[optB88-vdW//rev-vdW-DF2] reaction Ru(dmbd)(CO)3* + O* → Ru(CH3C(CH)C(CH2)CH3)(CO)3* + OH* on Ru(0001) precovered with 7.5 O per nm², 1.59 nm² cell, dmbd: 2,3-dimethylbutadiene (remark: the same calculation in rev-vdW-DF2 missed its lab check on clean surfaces' barriers; the clean surface's cell may differ in width): ΔΔE_TS (covered − clean, each vs. gas phase) = 1.48 eV